* tetragonal Ti2AlSi2 (titanium aluminum silicide) in P4/mbm, No. 127: r2SCAN meta-GGA magnetisation μ0M 0.15 T, spin polarization of the density of states at the Fermi level 5 %
* trigonal LaRhPtIn intermetallic in P-3m1, No. 164: r2SCAN meta-GGA mean atoms-in-molecules (AIM) charge on La 1.54 e, mean atoms-in-molecules (AIM) charge on Rh -0.86 e, mean atoms-in-molecules (AIM) charge on Pt -1.13 e, mean atoms-in-molecules (AIM) charge on In 0.44 e
* AgUBr6 in C2: r2SCAN+rVV10 net magnetic moment μ 0.00 μB per atom
* Sc2Se3 in Immm: r2SCAN meta-GGA bulk/shear modulus ratio 1.48, longitudinal elastic wave velocity (vl) 4.73 km s⁻¹, vt 2.82 km s⁻¹, average sound velocity 3.12 km s⁻¹, θ_Debye 320 K, minimum lattice contribution to the thermal conductivity 0.68 W m-1 K-1
* monoclinic Ba2Ru2As2N in C2/m, No. 12: r2SCAN meta-GGA C_abs/V of a small sphere in water (400–700 nm) 16 μm²/μm³, C_abs/V of a small sphere in water (700–1350 nm) 6.9 μm²/μm³
* hexagonal CsRbMn2Cl6 (cesium rubidium manganese chloride) in P63/mmc, No. 194: r2SCAN+U+rVV10 net magnetic moment μ 0.00 μB per atom
* double perovskite Sr2CaOsO6: r2SCAN meta-GGA ΔE to next VB (same spin) 0.00 eV
* ScVO2Cl2 in Pmm2: r2SCAN+U+rVV10 shifted to the HSE06 gap refractive index in the long-wavelength limit 1.90, high-frequency dielectric constant ε∞ 3.60, real part of the complex refractive index at 589 nm 1.94, birefringence Δn at long wavelengths 0.095, birefringence at 589 nm 0.107, Abbe no. 29
* C4H10INO in P21/c: r2SCAN+rVV10 shifted to the HSE06 gap RI at 589 nm (5° from the c axis) 1.72, refractive index n along [010] at λ = 589 nm 1.72, principal refractive index at 589 nm (axis close to the bc-plane normal) 1.76
* monoclinic Y2PdGa2 intermetallic in C2/m, No. 12: r2SCAN meta-GGA shear modulus of elasticity 39.4 GPa, Young modulus 103 GPa, Poisson's ratio ν 0.30, density ρ 6.56 g/cm3, incompressibility K 86.4 GPa, Ranganathan–Ostoja-Starzewski anisotropy index 0.37
* monoclinic Li4(OH)3Br in P21/m, No. 11: r2SCAN meta-GGA Vzz(Br) 2.97 ×10²¹ V/m², asymmetry parameter of the electric field gradient at Br 0.18, magnitude of CQ(Br) 22.2 MHz, frequency of the uppermost Br NQR line 11.1 MHz
* monoclinic Ca3In2Sn4 intermetallic in C2/m, No. 12: r2SCAN meta-GGA perceptual lightness L* 79, colour parameter a* 0.00, b* (CIELAB color) -4, CIE 1976 a,b chroma 4